{"formula": "near-interfacial H_i defect in an a-HfO2/a-InGa3Zn2O8 stack", "case": "host a-HfO2, depth from interface 2: 3.4 Å, bonded neighbors: 1 O at q = +1, 2 Hf at q = -1", "xc": "TASK", "remark": "one site in one model; shallow levels aren't counted", "thermodynamically stable charge state for all Fermi levels in the gap of amorphous InGa3Zn2O8 [e]": 1}
{"formula": "interstitial H near the interface of amorphous Al2O3 on amorphous InGa3Zn2O8", "case": "2.6 Å into the amorphous Al2O3 from interface 1, bonded to 1 O at charge +1, bonded to 1 Al at charge -1", "xc": "DFT (r2SCAN)", "remark": "one site in one model; shallow levels aren't counted", "thermodynamically stable charge state for all Fermi levels in the gap of amorphous InGa3Zn2O8 [e]": 1}